[PBEsol on HSE06 geometries] monoclinic HfO2 (space group P21/c), F on O's site next to a vacancy of O, charge 0, spin 1/2, on the O site with 4 Hf at a mean 2.20 Å and the O site with 3 Hf at a mean 2.08 Å, about C1 symmetry, nucleus: Hf with 6 O at 2.08 to 2.23 Å, 3.28 Å from the atom with the most spin (remark: hardly checked against measurements for such a metal; the orbital term is left out, and may be large; the isotropic part lacks core polarization): ¹⁷⁷Hf Fermi contact hyperfine interaction = -11.7 MHz, ¹⁷⁷Hf anisotropic hyperfine parameter b (A∥ = a + 2b) = 6.31 MHz